DFT results

According to DFT-r2SCAN, an H atom (of a hydroxyl; nearest O at 0.974 and 1.91 Å; its O has Ga at 1.88 Å (which has 4 O), In at 2.10 Å (6 O)) at interstitial H (charge -1; as a hydroxyl; nearest metals Ga at 2.5 Å, Ga at 2.6 Å, In at 2.8 Å, Ga at 2.8 Å and Ga at 3.6 Å) in amorphous InGaZnO_x (In/Ga/Zn molar ratio 1/4/1) (remark: such values missed their lab check, which had only other elements; a learned potential made the glass; metals trap two of the electrons, and in HSE06 such forms are almost never as stable as charge +1) has a ²H quadrupole coupling constant C_Q of 0.261 MHz and a quadrupole asymmetry parameter η of 0.09. At the HSE06 on r2SCAN geometries level, an H atom (neighbours Zn at 1.68 Å (which has 3 O), In at 2.08 Å (5 O); nearest O at 2.74 and 2.76 Å) at an O vacancy holding one H (charge +1; as H on metal; the missing O was bonded to 2 In and 2 Zn; nearest metals Zn at 1.9 Å, In at 2.1 Å, Zn at 2.6 Å, In at 3.0 Å and In at 3.6 Å) in a-In-Zn-O (cation ratio In:Zn = 1:1) (remark: such values missed their lab check, which had only other elements; a learned potential made the glass) shows a ²H quadrupole coupling constant C_Q of 0.047 MHz and a quadrupole asymmetry parameter η of 0.36.